Calculated properties

Zn₅S₂Se₃ in Imm2 | GGA-PBEsol | ε(0): 9.8
K2CdSnS4 in C2 | GGA-PBEsol | ε(0): 9.5
ZnHgBeS₃ in Imm2, (100) in-plane biaxial strain of +1.5% | GGA-PBEsol (remark: doubtful) | ε(0): 14.1
Ba2BiSbO6 in C2/m, +1% uniaxial strain along [100] | r²SCAN | ε(0): 31.2